According to r2SCAN + T-matrix and Boltzmann transport, Pt_Si in 4H-CSi (space group P6_3mc) (4H stacking, hexagonal Si position, Q = -1, 3 unpaired electrons per defect, N_def = 1·10²⁰ cm⁻³, RTA solution at 300 K without free-carrier scattering) (remark: this method missed its lab check on dopants that give free carriers; the defect's scattering is probably a little low; leaves out scattering by the defect's spin or reorientation) has a phonon frequency f_50 at 50% of the accumulated κ_ph of 5.9 THz and a phonon mean free path at 50% cumulative thermal conductivity of 110 nm.
At the r2SCAN+rVV10 level, the etch step (*Si)2SiF2 + H2O(g) → (*Si)SiF2(OH) + *SiH (H2O breaking the Si-Si back bond; once the site has reacted with 1 F2) on Si(100)-(2×1), with one F on each dimer atom (1.18 nm² cell) shows a Si-O distance at the transition state (a bond that the reaction forms) of 1.78 Å, a Si-H distance at the transition state (a bond that the reaction forms) of 2.37 Å, a scissile O–H bond length in the transition structure of 0.99 Å and a scissile Si–Si bond length in the transition-state geometry of 3.32 Å.
At the PBEsol on HSE06 geometries level, Cu_Ti in antiferrodistortive O3SrTi (charge -2, spin 1/2, about C1 symmetry, nucleus: Ti with 6 O at 1.86 to 2.06 Å, 3.84 Å from the atom with the most spin, mean of 2 alike) (remark: not checked against measurements; some of the distortion may be the host's own) shows a ⁴⁷Ti quadrupolar coupling constant of 6.04 MHz.
According to HSE06-D3(BJ)//r2SCAN+rVV10 with a ωB97M-V cluster correction, the reaction O-MoCl4* + BH3 → O-MoHCl3* + BH2Cl (ligand swap with a co-reactant; following O-H* + MoCl5 → O-MoCl4* + HCl; the grafted Mo is bonded to one O of the surface) on α-cristobalite SiO2(101) terminated by 4.9 non-geminal single silanol groups per nm² (cell cross-section 1.63 nm² parallel to the surface) (remark: not checked against measurements) has an activation energy from the adsorbed state of 0.45 eV, a transition state energy with respect to the isolated reactants of -0.45 eV, a reverse activation energy from the adsorbed products of 0.52 eV and an energetic span of the reaction path, desorption included (largest rise from any state to a later one) of 0.72 eV.
According to r²SCAN, Rh_i in monoclinic HfO2 (M_tot = 0 μ_B at q = +1, M_tot = 1 μ_B at q = 0) (remark: one charge is never the lowest (negative U); from an extrapolated curve; such barriers missed their lab check, and real ones can be far lower) has an E_b,n (classical, CC diagram, q = +1 before capture) of 0.03 eV and a Marcus barrier for electron capture in charge state +1 of 0.04 eV.
At the harmonic transition-state theory on RPBE//rev-vdW-DF2 level, NH2NH* dissociation into NH2* + NH* on the nitrogen-terminated (10-11) surface of ε-TaN shows a lg(k_fwd/s⁻¹) at 200 °C of 11.9, a lg(k_fwd/s⁻¹) at 300 °C of 12.2, a lg(k_fwd/s⁻¹) at 400 °C of 12.4 and a 300 °C reverse rate constant per site at unit coverages, log10(k/s⁻¹) of -15.4.
At the DLPNO-CCSD(T)/CBS//B3LYP-D4 plus ωB97M-V/SMD solvation level, the aqueous cleavage of the Si-H bond of Si(OSiH3)(SiH3)(OH)-H (a cluster model of silicon with oxygen) by OH⁻ (3 additional explicit H₂O, etchant at 1 mol L⁻¹, associative reaction path) (remark: this method missed its lab check) shows a Gibbs free energy barrier at 25 °C (largest rise from the reactants or any preceding minimum) of 52.5 kJ mol⁻¹ and a log10 of the per-bond transition state theory rate in s⁻¹ at 25 °C in 1 M etchant of 3.6.
At the r2SCAN (VASP) level, P_Ag at the (111) intrinsic stacking fault in Ag (space group Fm-3m) (remark: this method missed its lab check) shows a change in fault energy per 1% of sites, estimated for a dilute random solid solution of -3.1 mJ/m².
At the RPBE//r2SCAN+rVV10 level, the removal of one surface atom as AlI(g) on I-adsorbed Al(111) (θ = 10.9 I/nm², initially adsorbate-free surface) (simulation cell with a 0.83 nm² cross-section parallel to the surface) (remark: not checked against measurements; a rebuilt layer, which a real surface needn't reach; an upper bound) shows an energy required for removal at the least strongly held site found, any ligands being taken from the surface of 0.42 eV.
According to PBEsol ΔSCF on r2SCAN+rVV10 geometries, a surface Co atom (bonded to 7 Si, and to C of the adsorbate; 0.2 Å below the adsorbate-free surface's top heavy atom) beside intact adsorbed Mo(CO)6 on pristine CoSi2(111) terminated by a complete Si–Co–Si triple layer (at a coverage of 0.91/nm²) (remark: its lab check passed, but had no case like this; at best metastable, as a reacted form is lower) has a ΔBE(Co 2p3/2) vs. the substrate peak of 0.41 eV.
At the r²SCAN level, the tetragonal polymorph of ZrO2 (P42/nmc) with 3.12% of its cation sites taken by Gd and 3.12% by Ta (0 GPa, Zr30GdTaO64 quasirandom supercell, single configuration) (remark: the same calculation in r2SCAN+rVV10 missed its lab check) shows an energy relative to the polar o-phase (Pca2_1) of 26.7 meV per formula unit.
According to r2SCAN+rVV10//rev-vdW-DF2, a Cp overlayer on the (111) face of nickel (0.85 nm² of surface per periodic cell) (remark: not checked against measurements; at best metastable in rev-vdW-DF2; a forced packing, past saturation) has a mean formation energy per adsorbate at 4.7 per nm², against CH4(g) and H2(g) of 6.08 eV.